Calculated properties

| Crystal | Symmetry | Theory | Remark | Result |
|---|---|---|---|---|
| CuMg2Nb2O8 | C2/c | r2SCAN | elastically unstable | C46 72.6 GPa |
| GaNb5Ta2 | I4/mmm | r2SCAN | - | perceptual lightness L* 82; a* coordinate in CIELAB color space 2; CIE b* 9; CIELAB chroma C* 10 |
| Ag3O8PdSc3 | C2/m | r2SCAN | - | calculated logarithmic volume derivative of the minimum direct bandgap -1.03 eV; incompressibility K 91.9 GPa |
| B2 CaHg | - | r2SCAN | - | bulk modulus 42 GPa |